First-principles data

| crystal | symmetry | theory | density of states at the Fermi level [per eV per atom] |
|---|---|---|---|
| Ge₃Ni₄SnY₂ | P4̄m2 | r2SCAN meta-GGA | 0.55 |
| NbTa₅ | Cmmm | r2SCAN meta-GGA | 1.27 |
| Sc2IrPdGa4 | Amm2 | r2SCAN meta-GGA | 0.49 |
| V2Pd9In | P4/mmm | r2SCAN meta-GGA | 0.53 |
| DyInIr | P6̄2m | r2SCAN meta-GGA | 0.60 |
| V2RhPt5 | Pbam | r2SCAN meta-GGA | 0.92 |
| Cu₂Yb | Imma | r2SCAN meta-GGA | 0.57 |
| In₅Ti₇ | C2/m | r2SCAN meta-GGA | 0.71 |